Computed values

crystal, symmetry, method, result
Pt13Zn3, Amm2, r2SCAN meta-GGA, mean Bader effective charge Q_B of Pt -0.18 e; mean Bader effective charge Q_B of Zn 0.77 e
ScNi2RuB, P4/mmm, r2SCAN meta-GGA, V_zz at the B nucleus -0.17 ×10²¹ V/m²; (V_xx − V_yy)/V_zz at the B site 0.00; size of the B NMR quadrupolar coupling C_Q 0.165 MHz; highest-frequency B NQR line 0.083 MHz
Ca4CdF10, R-3m, r2SCAN meta-GGA, energy above the convex hull 1 meV per atom; atomization energy per atom 5.11 eV per atom; crystallographic density D_x 3.84 g cm⁻³
Rb2Hg2PuTe4, C2/m, r²SCAN+rVV10, mean Bader effective charge Q_B of Rb 0.79 e; mean Bader effective charge Q_B of Hg 0.01 e; mean Bader effective charge Q_B of Pu 1.52 e; mean Bader effective charge Q_B of Te -0.78 e